Computed values

Q: What does r2SCAN+rVV10 give for an unsupported (110) nanosheet comprising 8 cationic layers of orthorhombic Pca21-Hf₀.₅Zr₀.₅O₂ (polar axis c, Hf and Zr in alternate planes, with 1 × (O replaced by 2 F) on each face per 37 Å² cell) (remark: not checked against measurements)?
A: The average bond length d of surface F atoms with 1 cation neighbor is 1.91 Å, the mean Bader charge on surface fluorine atoms coordinated to 1 cation is -0.70 e, the mean d(M–F_2c) at the surface is 2.19 Å, the average Bader charge on surface F atoms bonded to 2 cations is -0.78 e, the mean d(M–O_3c) at the surface is 2.10 Å and the average Bader charge on surface O atoms bonded to 3 cations is -1.30 e.

Task: estimate the r2SCAN+rVV10 result for a free-standing (010) slab of monoclinic (P21/c) HfO₂ with 6 cation layers (with 2 HF taken up on each face per 26 Å² cell) (remark: not checked against measurements).
Answer: average bond length d of surface F atoms with 1 cation neighbor 1.98 Å, mean Bader charge on surface fluorine atoms coordinated to 1 cation -0.74 e, mean d(M–F_2c) at the surface 2.11 Å, average Bader charge on surface F atoms bonded to 2 cations -0.75 e, mean d(M–O_3c) at the surface 2.09 Å and average Bader charge on surface O atoms bonded to 3 cations -1.30 e